PdCu3 [I4/mmm], (100) surface, 5.5 Å film; PET-OMat-S (machine-learned potential); surface energy 1.57 J/m²
L12 TaRh3 (111), 6.7 Å slab; DFT-r2SCAN; surface energy 2.66 J/m²
Sc3Au2Cu (110) [P4/mmm, No. 123], 4.7 Å slab; DFT-PBEsol; surface energy 1.29 J/m²
Mg3ZnO4 [Imm2], (100) surface, 3.5 Å film; rigid-ion Morse (force field); surface energy 1.13 J/m²
Nb4CrSi3 (101) [I4/mcm, No. 140], 6.6 Å slab; DFT-r2SCAN (remark: doubtful); surface energy 2.24 J/m²
TiNbCAs (11-20) [P-3m1, No. 164], 8.1 Å slab; MS0 (remark: doubtful: it includes the strain energy of another functional's geometry); surface energy 2.34 J/m²
Ca2Cu2Ga [Immm], (100) surface, 6.3 Å film; DFT (LDA); surface energy 1.26 J/m²
Pb2SeTe [Pmn21], (100) surface, 11.4 Å film; TM (remark: doubtful: it includes the strain energy of another functional's geometry); surface energy 0.42 J/m²
C40 NbSi2 [P6222], (0001) surface, 11.0 Å film; r²SCAN+rVV10 (remark: doubtful: it includes the strain energy of another functional's geometry); surface energy 2.65 J/m²
RhAsS [P213], (001) surface, 11.5 Å film; PET-OMat-S (machine-learned potential); surface energy 1.01 J/m²
CuSn2 (100) [Pnma, No. 62], 5.3 Å slab; r²SCAN+SOC (remark: doubtful: it includes the strain energy of another functional's geometry); surface energy 0.50 J/m²
Hf2Sb (001) [I4/mmm, No. 139], 14.2 Å slab; DFT-r2SCAN; surface energy 2.50 J/m²
PtAgO2 (010) [C2/m, No. 12], 7.7 Å slab; mBEEF (remark: doubtful: it includes the strain energy of another functional's geometry); surface energy 1.68 J/m²
Ba4SbTe2Cl (100) [I4/mmm, No. 139], 13.7 Å slab; N12 (remark: doubtful: it includes the strain energy of another functional's geometry); surface energy 0.23 J/m²
NiAgF2 [R-3m], (11-20) surface, 8.7 Å film; DFT-PBEsol; surface energy 0.62 J/m²
Ga2V2O7 [C2/m], (010) surface, 4.3 Å film; DFT (LDA) (remark: doubtful: it includes the strain energy of another functional's geometry); surface energy 1.31 J/m²
TiTa6Nb2 [P-3m1], (0001) surface, 17.0 Å film; PET-OMAD-S (machine-learned potential); surface energy 2.63 J/m²
Ti3Sb (101) [I4/mcm, No. 140], 9.3 Å slab; HSE03 (remark: doubtful: it includes the strain energy of another functional's geometry); surface energy 1.56 J/m²
LuPb2 (100) [I4/mmm, No. 139], 11.5 Å slab; LDA (VWN) (remark: doubtful: it includes the strain energy of another functional's geometry); surface energy 0.87 J/m²
CaYRh4Sn2 [P-6m2], (11-20) surface, 6.7 Å film; r²SCAN+SOC (remark: doubtful: it includes the strain energy of another functional's geometry); surface energy 1.31 J/m²
V2SnO6 (11-20) [P-31m, No. 162], 7.3 Å slab; DFT-r2SCAN; surface energy 0.93 J/m²
UCuSb2 (100) [P4/nmm, No. 129], 4.3 Å slab; DFT-PBEsol; surface energy 1.00 J/m²
Ru3PtNi2 (100) [Pmma, No. 51], 7.4 Å slab; DFT-HSE06 (remark: doubtful: it includes the strain energy of another functional's geometry); surface energy 2.63 J/m²
Pd8AuIn2 (001) [C2/m, No. 12], 6.0 Å slab; DFT-r2SCAN; surface energy 1.49 J/m²
Sc4PtNi3 [R-3m], (11-20) surface, 6.7 Å film; r²SCAN+rVV10 (remark: doubtful: it includes the strain energy of another functional's geometry); surface energy 1.65 J/m²
Ca2MgS3 (10-10) [P-3m1, No. 164], 10.1 Å slab; DFT (LDA) (remark: doubtful: it includes the strain energy of another functional's geometry); surface energy 1.32 J/m²
MgCd2O3 [Cmc21], (100) surface, 15.8 Å film; vdW-DF3-opt2 (remark: doubtful: it includes the strain energy of another functional's geometry); surface energy 1.03 J/m²
In2AlAs2Sb [I-4m2], (100) surface, 6.5 Å film; DFT-r2SCAN; surface energy 0.61 J/m²
Tl5F3Br2 (010) [C2/m, No. 12], 4.3 Å slab; DFT-r2SCAN; surface energy 0.11 J/m²
Hf2NiAsP (10-10) [P63/mmc, No. 194], 13.0 Å slab; r²SCAN+rVV10 (remark: doubtful: it includes the strain energy of another functional's geometry); surface energy 2.15 J/m²
YAgS2 [C2], (100) surface, 13.3 Å film; DFT (LDA) (remark: doubtful: it includes the strain energy of another functional's geometry); surface energy 0.70 J/m²
Zr3Rh2AuAl3 (10-10) [P-62m, No. 189], 18.8 Å slab; PET-MAD-S 1.6 (machine-learned potential); surface energy 2.10 J/m²